Calculated properties

monoclinic Rb3PuO4(OH)2·3H2O (C2/c) by r2SCAN+U → enthalpy of formation -1.62 eV per atom
HfZrPd (P4/mmm) by r2SCAN meta-GGA → shear modulus μ 55.0 GPa, Young's modulus 145 GPa, transverse contraction ratio 0.32, density 10.6 g/cm3, B 136 GPa, universal elastic anisotropy (AU) 0.55
trigonal Hf2Te3Se (P-3m1) by r2SCAN+rVV10 → V/N 29.6 A^3/atom
NaMnPO4 (Cmcm) by r2SCAN+U shifted to the HSE06 gap → photon energy hν at the 1 per micron onset of direct absorption 6.03 eV, calculated blueshift of the absorption onset from the bandgap 0.96 eV, photon energy hν at the 10 per micron onset of direct absorption 7.39 eV, coefficient of direct absorption for 589 nm light 0.00 per μm, ideal PCE at 0.5 μm absorber thickness (direct transitions only) 0.0 %